crystal	symmetry	system	theory	remark	result	experiment
Nb1 O4 Ta1	Pmmm	+2.4% strain along the [010] axis, no transverse cell relaxation	vdW-DF-C09	-	DOS within ~0.4 eV of E$_{F}$ 0.409 states/eV per atom	-
elemental iron (Fe)	Im-3m	(110)-layered antiferromagnetic order	rSCAN	doubtful: the cells may differ in a second way, such as a distortion that only some of them made, so their differences needn't come from the stated change	DOS within ~0.4 eV of E$_{F}$ 1.133 states/eV per atom; largest atomic spin magnetic moment 2.139 μ_B	Fe (Im-3m): ordered moment = 2.18 μB (for Fe, net of 3d and 4s parts, neutron diffraction)
ZrTaC2	Fd-3m	-	DFT-PBEsol	-	DOS within ~0.4 eV of E$_{F}$ 0.276 states/eV per atom; ΔE relative to the R-3m configuration -0.249 meV atom⁻¹	-
Ni	Fm-3m	no spin	rSCAN	doubtful: the average over energy may be far from the value at the Fermi level itself, and can even change the other way	DOS within ~0.4 eV of E$_{F}$ 2.105 states/eV per atom	-
Al8 Cu3 Ir1	C222	(010) biaxial strain, ε = +1.5%	DFT-r2SCAN	-	DOS within ~0.4 eV of E$_{F}$ 0.357 states/eV per atom; direction-averaged in-plane stress σ$_{ip}$ (positive for tension) 3.206 GPa	-
VWO5	Pmc21	-	PBE+U	-	DOS within ~0.4 eV of E$_{F}$ 0.289 states/eV per atom	-
Al8 La2 Ru1	P4/mmm	-	DFT-PBE	-	DOS within ~0.4 eV of E$_{F}$ 0.376 states/eV per atom	-
chromium disulfide (CrS$_{2}$)	Fd-3m	-	DFT (LDA)	-	DOS within ~0.4 eV of E$_{F}$ 0.675 states/eV per atom; electron spin polarization in an energy window around E$_{F}$ 77.28 %; largest atomic spin magnetic moment 2.441 μ_B	-
Ga1 Mn2 Pt1	Pmmm	-	LDA (VWN)	-	DOS within ~0.4 eV of E$_{F}$ 0.881 states/eV per atom; largest atomic spin magnetic moment 2.872 μ_B	-
Pt1 Se1 Te1	P-3m1	P-3m1-ordered, unlike-pair fraction 25%	DFT (LDA)	-	DOS within ~0.4 eV of E$_{F}$ 0.348 states/eV per atom	-
N4 Ta1 Ti2 W1	P3m1	+0.8% strain applied along the [0001] axis	vdW-DF-cx	-	DOS within ~0.4 eV of E$_{F}$ 0.398 states/eV per atom	-
tin antimonide (SnSb)	P4/mmm	-	DFT-PBE	doubtful	DOS within ~0.4 eV of E$_{F}$ 0.589 states/eV per atom; energy relative to the P-6m2 phase -109.0 meV atom⁻¹	-
Hf3NbO8	Pm-3m	at 4.5 GPa	TPSS	doubtful: the average over energy may be far from the value at the Fermi level itself, and can even change the other way	DOS within ~0.4 eV of E$_{F}$ 0.326 states/eV per atom	-
Nb3 O8 W1	Cmmm	pressure: 3 GPa	DFT-PBEsol	-	DOS within ~0.4 eV of E$_{F}$ 0.455 states/eV per atom	-
N2 Nb1 Zr1	Imma	-	DFT-PBEsol	-	DOS within ~0.4 eV of E$_{F}$ 0.383 states/eV per atom	-
C3 Hf2 Ti1	P2/m	-	SCAN	-	DOS within ~0.4 eV of E$_{F}$ 0.128 states/eV per atom	-
Fe6 Ge2 Si3 Sn1	P3m1	-	r²SCAN+rVV10	-	DOS within ~0.4 eV of E$_{F}$ 0.595 states/eV per atom; electron spin polarization in an energy window around E$_{F}$ -15.44 %; largest atomic spin magnetic moment 2.066 μ_B	-
Ge1 Mo2 Si7 W2	P4mm	-	DFT-PBE	-	DOS within ~0.4 eV of E$_{F}$ 0.141 states/eV per atom	-
C4 Ge2 Pb1 Si5	P3m1	-	DFT-PBE	-	DOS within ~0.4 eV of E$_{F}$ 0.237 states/eV per atom	-
Mo2 Nb1 S8 Ta1	Pm	-1.2% strain applied along the [010] axis	rev-vdW-DF2	-	DOS within ~0.4 eV of E$_{F}$ 0.511 states/eV per atom	-
S4 Sb1 V1	P6$_{3}$/mmc	FM spin arrangement	PBE+D3(BJ)	-	DOS within ~0.4 eV of E$_{F}$ 0.577 states/eV per atom; electron spin polarization in an energy window around E$_{F}$ 43.25 %; largest atomic spin magnetic moment 1.003 μ_B	-
O4 Pb1 Ru1	Cmmm	-	DFT-r2SCAN	-	DOS within ~0.4 eV of E$_{F}$ 0.197 states/eV per atom; largest atomic spin magnetic moment 1.583 μ_B	-
Co3 Ni2 Si10	Immm	-	DFT-PBEsol	doubtful: the k-mesh, or the interpolation on it, may be too coarse	DOS within ~0.4 eV of E$_{F}$ 0.218 states/eV per atom	-
Fe1 W1	Cmmm	-	TPSS	-	DOS within ~0.4 eV of E$_{F}$ 0.754 states/eV per atom; largest atomic spin magnetic moment 1.960 μ_B	-